Crystal & Space group & System & Method & Remark & Result \\
\hline
HfSiO4 & I41/amd & N on O's site next to a vacancy of O, charge +2, spin 1/2, about Cs symmetry, nucleus: Hf with 6 O at 2.00 to 2.21 Å and 1 N at 2.26 Å, 2.26 Å from the atom with the most spin & HSE & the isotropic part lacks core polarization & isotropic component of the ¹⁷⁷Hf hyperfine tensor -19.1 MHz; dipolar ¹⁷⁷Hf hyperfine coupling constant T (A∥ = a$_{iso}$ + 2T) -0.92 MHz \\
(2×1)-reconstructed Si(100) surface with each dimer atom capped by a single Cl & - & etch step (*Si)2(*SiCl)SiCl + HF(g) → (*Si)2(*SiCl)SiF + HCl(g) (HF replacing Cl), 1.18 nm² cell & r2SCAN+rVV10 & - & Si-F distance at the transition state (a bond that the reaction forms) 1.89 Å; Cl-H distance at the transition state (a bond that the reaction forms) 1.46 Å; scissile F–H bond length in the transition structure 1.24 Å; scissile Si–Cl bond length in the transition structure 2.45 Å; TS imaginary frequency (lower bound) 572 cm^-1 \\
CH$_2$C* → CH$_2$* + C* on Si-terminated CoSi$_2$(111) & - & - & r2SCAN+rVV10//rev-vdW-DF2 & the same calculation in rev-vdW-DF2 missed its lab check; the surface itself rearranges & transition-state energy relative to the adsorbed reactant 1.33 eV \\
gas-phase dissociation GeMe3(NEtMe) → GeMe3 + NEtMe & - & - & r2SCAN-D4//ωB97X-D3(BJ) & not checked against measurements & bond cleavage energy at 0 K 2.89 eV \\
intermediate minimum on the potential energy surface for the gas-phase ligand exchange Pt(CH2CHCH2)2 + AlCl3 → Pt(CH2CHCH2)Cl + Al(CH2CHCH2)Cl2 & - & singlet state, old and new bonds both present & r2SCAN-D4//ωB97X-D3(BJ) & not checked against measurements & enthalpy minus the summed enthalpies of the isolated reactants, all at 298 K -100.8 kJ/mol \\
amorphous In-Zn mixed oxide with a molar In-to-Zn ratio of 1:3 & - & O atom (bonded to 1 In and 3 Zn; 3.32 Å from the defect) at an O vacancy holding one H (charge -1; as H on metal; the missing O was bonded to 3 In and 1 Zn; nearest metals In at 1.7 Å, Zn at 2.0 Å, Zn at 2.2 Å, Zn at 2.7 Å and Zn at 3.0 Å) & LAK on r2SCAN geometries & such values missed their lab check; a learned potential made the glass; it may ionize in a larger cell; metals trap two of the electrons, and in HSE06 such forms are almost never as stable as charge +1 & oxygen-17 quadrupolar coupling C_Q 2.86 MHz \\
gaseous V(O)H3⁺ & - & doublet, rearranged, cation of: trihydridooxovanadium & ωB97X-D3(BJ) & lacks the spin-orbit correction & V Hirshfeld charge 0.87 e; O Hirshfeld charge -0.29 e; least positive hydrogen partial atomic charge (Hirshfeld) 0.10 e; maximum Hirshfeld atomic charge q$_{max}$(H) 0.23 e; Hirshfeld spin population on the V atom 0.94; Hirshfeld spin population on the O atom 0.04 \\
low-density amorphous InGaZnO$_4$ (5.24 g/cm³) & - & O atom (bonded to 1 In, 1 Ga and 1 Zn at 1.83 to 2.05 Å) (the higher in coupling of 2 such), defect-free, quenched sample 7 & HSE06 on r2SCAN geometries & such values missed their lab check; a learned potential made the glass & oxygen-17 quadrupolar coupling C_Q 4.98 MHz \\
Si-rich hydrogenated amorphous silicon nitride (a-SiN:H, 13 at.% H, Si$_{52}$N$_{56}$H$_{16}$ supercell) & - & reaction Si-Si + HF → Si-F + H-Si of one molecule with one Si-Si bond, at one 2.33 Å bond picked as typical, with the attacked Si bonded to 3 N and 1 Si, and the leaving Si to 2 N and 2 Si at angles of 102°, 111° and 134° to the bond & PBE0-D3(BJ) on r2SCAN+rVV10 geometries & barely checked against measurements; the glass is a bond-switching model; other bonds change too; probably about 0.2 eV too low, to judge by coupled cluster on molecules & E$_{TS}$ (vs. free gas + empty glass) 1.55 eV; activation energy relative to the molecule's lowest-energy state next to the bond 1.89 eV \\
amorphous In-Zn mixed oxide with a molar In-to-Zn ratio of 1:5 & - & Zn atom (bonded to 4 O at 1.92 to 2.02 Å), defect-free, quenched sample 2 & r²SCAN & such values missed their lab check; a learned potential made the glass & zinc-67 quadrupolar coupling C_Q 14.3 MHz; EFG asymmetry parameter η 0.38 \\
Ru(CH3)Cp(CO)2 adsorbed on Ru(0001) & - & - & detailed balance with unit sticking on r2SCAN+rVV10//rev-vdW-DF2 & the same calculation in rev-vdW-DF2 missed its lab check on binding energies & lg(k$_{des}$/s⁻¹) at T = 200 °C -16.3; lg(k$_{des}$/s⁻¹) at T = 300 °C -10.1; lg(k$_{des}$/s⁻¹) at T = 400 °C -5.8 \\
amorphous organosilicate dielectric (SiCOH) containing one -CH3 group per silicon atom (simulated as Si$_{22}$C$_{22}$O$_{33}$H$_{66}$) & - & reaction Si-CH3 + HF → Si-F + CH4 of one molecule with one Si-CH3 bond, at one 1.84 Å bond picked as typical, with the attacked Si bonded to 3 O and 1 C, and the leaving C to 3 H and 1 Si at angles of 110°, 111° and 113° to the bond & r2SCAN on r2SCAN+rVV10 geometries & the same calculation in r2SCAN+rVV10 missed its lab check on reaction energies; the glass is a bond-switching model & ΔE$_r$ (free gas + empty glass → reacted glass + free gaseous byproduct, < 0 if favorable) -1.70 eV \\
reaction Al(C2H5)2(EtCp)* → Al(C2H5)(EtCp)* + C2H5* on Al/Ni-terminated NiAl(110) & - & - & rev-vdW-DF2 & the path may not begin at the reactant's pose & Al–C distance in the transition state, breaking bond 2.59 Å; absolute value of the transition-state imaginary frequency, frozen slab 54 cm^-1; net Bader charge of the adsorbate at the transition state -0.18 e; zero-point energy correction to the forward activation energy 0.02 eV \\
clean (110) facet of W & - & reaction C3H9Si* + H2O → C3H10OSi + H* at a full inhibitor layer of chlorotrimethylsilane (bound by SiMe3Cl → SiC3H9* + Cl*; 2.0 per nm²), 1.48 nm² cell, gas at 10 Pa & transition-state theory on rev-vdW-DF2//r2SCAN+rVV10 & r2SCAN+rVV10 missed its lab check on layers' densities and losses; a higher saddle may lie on the way; includes a rearrangement of the surface; with estimated vibrations & Arrhenius activation energy of the reaction from the adsorbed state at 250 °C 0.52 eV; log10 of the rate constant from the adsorbed state in s⁻¹ at 250 °C 7.8 \\
ZnTe & - & interstitial Mg atom (Mg$_\text{i}$) & HSE & a lower state may be missing; the guest may have taken a host atom's site; this method missed its lab check & q$_{min}$ (lowest stable charge state) 0.00 e \\
hydroxylated m-ZrO$_2$($\bar{1}$11) surface (4.5 bridging OH/nm²) & - & tricarbonyl(trimethylenemethane)ruthenium adsorbed on a full inhibitor layer of acetic acid (bound by AcOH + OH* → C2H3O2* + H2O; 4.5 per nm²), less one molecule per cell,, 1.33 nm² cell & transition-state theory on HSE06-D3(BJ)//r2SCAN+rVV10 & not checked against measurements; with estimated vibrations & Arrhenius activation energy for molecular desorption (250 °C) 0.89 eV; common logarithm of k$_{des}$ in s⁻¹ for the molecularly adsorbed species leaving intact at 150 °C 6.9; common logarithm of k$_{des}$ in s⁻¹ for the molecularly adsorbed species leaving intact at 250 °C 9.0; common logarithm of k$_{des}$ in s⁻¹ for the molecularly adsorbed species leaving intact at 350 °C 10.3 \\